First-principles data

one Mo atom on free-standing monolayer 1H-MoSe2 with one Mo vacancy
functional: RPBE on r2SCAN+rVV10 geometries
remark: the same calculation in r2SCAN+rVV10 missed its lab check
binding energy at the most stable site, relative to the free atom (positive = bound): 11.39 eV
energy at the penetration transition state, referenced to the free atom: -3.78 eV
energy relative to an adatom on the pristine sheet at its deepest site: -10.92 eV
ΔETS for passing through the sheet (ref. adatom on pristine sheet): -3.31 eV

Cl on O's site in amorphous InGaZnO4 of low density (5.53 g/cm³), at an O site originally bonded to In at 2.14 Å, In at 2.18 Å, In at 2.25 Å, In at 2.26 Å, Fermi level at the conduction band minimum, against ½Cl2 and ½O2
functional: HSE06 (relaxed in HSE06)
remark: a learned potential made the glass; not checked against measurements; one site in one model; the ion has left its site, so it's more like an interstitial near a neutral vacancy
defect formation energy E^f[X^q] for q = -1: 1.61 eV